LaFeCoP2 in I-4m2
functional: PBEsol+U+SOC
density of states within about 0.2 eV of the Fermi level: 0.510 states/eV per atom